r2SCAN run on tetragonal Mo₄VSi₃ [I4/mcm, #140], (101) slab, 4.3 Å thick film finished: theoretical band gap = 0.00 eV
r2SCAN run on MgCd3PdPtCu6 [R3m] finished: theoretical band gap = 0.00 eV
LDA run on Hg2Zn2STe3 [Cm] finished: theoretical band gap = 0.00 eV
r2SCAN run on tetragonal Pb₈Au₃AgCa₄ [I4̄2m, #121] finished: theoretical band gap = 0.00 eV
HSE06 run on Ta2WCu [P4/mmm], (110) surface, 9.2 Å film finished: theoretical band gap = 0.00 eV
HSE06 run on MgZn2S3 [Imm2], (010) surface, 11.6 Å film finished: theoretical band gap = 3.80 eV
vdW-DF-cx run on monoclinic Cu₂GeSTe₂ [Cm, #8] finished: theoretical band gap = 0.00 eV
PBEsol run on tetragonal CdCN₂ [I4̄2d, #122] finished: theoretical band gap = 2.55 eV
rev-vdW-DF2 run on ZrNbSn2Se8 [Pm] finished: theoretical band gap = 0.00 eV
HSE12s run on monoclinic As₂O₃ [C2, #5], nanosheet, 2-layer slab finished: theoretical band gap = 5.07 eV; vs observed: bulk As2O3 (phase not stated): band gap = 4.0 eV (approximate value)
HSE06 run on tetragonal Sn₂AlTi₅ [I4/mcm, #140] finished: theoretical band gap = 0.00 eV
r2SCAN run on ZrPd2Sn [Fm-3m] finished: theoretical band gap = 0.00 eV
optB86b-vdW run on trigonal SnAuNiSb [P3m1, #156], (112̄0) slab, 6.2 Å thick film finished: theoretical band gap = 0.00 eV
HISS run on Ru4PdSi5 [P4/mmm] finished: theoretical band gap = 0.00 eV
HSE06 run on FePb2C6N6 [P-3], sheet, 2 layers finished: theoretical band gap = 4.51 eV
HSE06@PBE run on Li2S [P63/mmc], (11-20) surface, 7.8 Å film finished: theoretical band gap = 4.25 eV
HSE06 run on monoclinic Sc₂RbCsS₄ [Pm, #6] finished: theoretical band gap = 2.83 eV
r2SCAN+D3(BJ) run on orthorhombic PdCs₂S₂ [Cmc2₁, #36] finished: theoretical band gap = 1.28 eV
MGGAC run on orthorhombic InCu₂Ca [Pmma, #51], (001) slab, 14.3 Å thick film finished: theoretical band gap = 0.00 eV
HSE06 run on rhombohedral Mo₄W₈V [R3̄m, #166], (101̄1) slab, 7.6 Å thick film finished: theoretical band gap = 0.00 eV
LDA run on hexagonal SnZrScC [P6̄m2, #187], (112̄0) slab, 6.7 Å thick film finished: theoretical band gap = 0.00 eV
HISS run on orthorhombic Au₂RbPSe₄ [I222, #23], (010) slab, 16.0 Å thick film finished: theoretical band gap = 2.80 eV
r2SCAN run on monoclinic Ga₇Cu₂Sr₃ [C2/m, #12] finished: theoretical band gap = 0.00 eV
HSE06 run on monoclinic ZrMgLi₂S₄ [P2/m, #10] finished: theoretical band gap = 1.75 eV